Mg5Au2Ga (space group Pbam)
functional: DFT (r2SCAN)
real part ε_1 of the complex permittivity for 633 nm light: -24
imaginary part of the dielectric constant at a wavelength of 633 nm: 21

C10H16N8O3 (space group I41)
functional: r2SCAN+rVV10 shifted to the HSE06 gap
direct absorption onset at α = 1 μm⁻¹: 4.22 eV
calculated absorption onset energy minus bandgap: 0.06 eV
direct absorption onset at α = 10 μm⁻¹: 4.22 eV
direct-transition absorption coefficient α(589 nm): 0.00 per μm
photovoltaic efficiency limit of a 0.5 μm film from direct optical transitions: 0.0 %

C₁₂H₁₀Br₂FeN₂O₆ (space group P2₁/c)
functional: r2SCAN+rVV10
H–O nearest-neighbor distance: 0.98 angstrom
H–C nearest-neighbor distance: 1.08 angstrom
C–O nearest-neighbor distance: 1.26 angstrom
N–C nearest-neighbor distance: 1.34 angstrom
nearest-neighbour C–C distance: 1.38 angstrom
C–Br nearest-neighbor distance: 1.89 angstrom

TlY2CuTe4 (space group Cmcm)
functional: r2SCAN+rVV10
formation energy: -1.15 eV per atom